Calculated properties

Task: estimate the r2SCAN + SOC result for MoFe2Rh5 (I4/mmm).
Answer: magnetic anisotropy constant K -1.29 MJ/m³ and magnetocrystalline anisotropy (MCA) -0.44 meV per magnetic atom

Q: What does r2SCAN + SOC give for V2FeCo (P4/mmm)?
A: The magnetic anisotropy constant K is -0.41 MJ/m³ and the magnetocrystalline anisotropy (MCA) is -0.031 meV per magnetic atom.

Task: estimate the r2SCAN + SOC result for NbV2Al2 (C2/m).
Answer: magnetic anisotropy constant K 0.080 MJ/m³ and magnetocrystalline anisotropy (MCA) 0.019 meV per magnetic atom

Task: estimate the r2SCAN + SOC result for Y$_2$ZrFe$_9$ (R-3m, no. 166).
Answer: magnetic anisotropy constant K -0.58 MJ/m³ and magnetocrystalline anisotropy (MCA) -0.073 meV per magnetic atom

Task: estimate the r2SCAN + SOC result for TlNi$_2$S$_2$ (I4/mmm, no. 139).
Answer: magnetic anisotropy constant K 2.34 MJ/m³ and magnetocrystalline anisotropy (MCA) 0.67 meV per magnetic atom

Q: What does r2SCAN + SOC give for Zr3Co2In2 (Cmmm)?
A: The magnetic anisotropy constant K is 0.30 MJ/m³ and the magnetocrystalline anisotropy (MCA) is 0.12 meV per magnetic atom.

Task: estimate the r2SCAN + SOC result for NiPdPtZn (I-4m2, no. 119).
Answer: magnetic anisotropy constant K 1.46 MJ/m³, magnetocrystalline anisotropy (MCA) 0.50 meV per magnetic atom, μ₀H_K 12 T, hardness parameter κ 4.60 and upper limit of the energy product 17 kJ/m³

Task: estimate the r2SCAN + SOC result for CrRh2Cu (Pmmm).
Answer: magnetic anisotropy constant K 0.57 MJ/m³ and magnetocrystalline anisotropy (MCA) 0.19 meV per magnetic atom

Q: What does r2SCAN + SOC give for Mn$_4$FeZnN$_2$ (P-6m2, no. 187)?
A: The magnetic anisotropy constant K is -0.43 MJ/m³ and the magnetocrystalline anisotropy (MCA) is -0.048 meV per magnetic atom.

Q: What does r2SCAN + SOC give for NiRu$_2$Pt$_8$ (C2/m, no. 12)?
A: The magnetic anisotropy constant K is 0.30 MJ/m³, the magnetocrystalline anisotropy (MCA) is 0.10 meV per magnetic atom, the μ₀H_K is 2.9 T and the hardness parameter κ is 2.35.

Task: estimate the r2SCAN + SOC result for Y$_2$CoNi$_3$Si$_4$ (P-4m2, no. 115).
Answer: magnetic anisotropy constant K -0.048 MJ/m³ and magnetocrystalline anisotropy (MCA) -0.043 meV per magnetic atom

Task: estimate the r2SCAN + SOC result for Rb2MnI2Cl4 (I4/mmm).
Answer: magnetic anisotropy constant K 0.57 MJ/m³ and magnetocrystalline anisotropy (MCA) 0.98 meV per magnetic atom

Task: estimate the r2SCAN + SOC result for MnAgZn$_4$ (P4/mmm, no. 123).
Answer: magnetic anisotropy constant K -0.42 MJ/m³ and magnetocrystalline anisotropy (MCA) -0.23 meV per magnetic atom

Task: estimate the r2SCAN + SOC result for MgMn$_2$AlGe$_2$ (P4mm, no. 99).
Answer: magnetic anisotropy constant K 0.30 MJ/m³

Task: estimate the r2SCAN + SOC result for VPdAu (I4mm, no. 107).
Answer: magnetic anisotropy constant K 0.51 MJ/m³ and magnetocrystalline anisotropy (MCA) 0.15 meV per magnetic atom

Q: What does r2SCAN + SOC give for Mn$_2$Co$_4$Zn$_3$ (P-3m1, no. 164)?
A: The magnetic anisotropy constant K is -1.22 MJ/m³ and the magnetocrystalline anisotropy (MCA) is -0.14 meV per magnetic atom.